Simulation summary

r2SCAN gives hexagonal N1 Ti3 Zn1 in P6$_3$/mmc, No. 194 a Ti 3d electron count per atom (filled states) of 2.9, an occupied Ti 3d band center relative to the Fermi level of -1.83 eV, a Zn 3d electron count per atom (filled states) of 9.9, an occupied Zn 3d band center relative to the Fermi level of -6.97 eV, a N 2p electron count per atom (filled states) of 4.1 and an occupied N 2p band center relative to the Fermi level of -5.40 eV.